Simulation summary

HZO (HfZrO<sub>4</sub>) [Cmmm], N<sub>O</sub>, at the 4g position coordinated by 1 Hf and 2 Zr atoms, mean bond length 2.10 Å by r2SCAN with HSE06 band edges (remark: an unsure finite-size correction; the host's gap may be too narrow; this method missed its lab check) → transition level above valence band (+5/0) 1.42 eV, transition level below conduction band (+5/0) 3.88 eV